| compound | symmetry | functional | E_f [eV per atom] | measured |
|---|---|---|---|---|
| molybdite (MoO3) | - | optB86b-vdW | -2.03 | formation enthalpy -180 kcal/mol |
| 1T-TiSe2 | - | PBE+D3 | -1.12 | - |
| ceria (CeO2) | Fm-3m | r²SCAN | -3.72 | formation enthalpy -1088.7 kJ/mol (cerianite, 298.15 K) |
| KSbSe2 | P-1 | r²SCAN | -0.82 | - |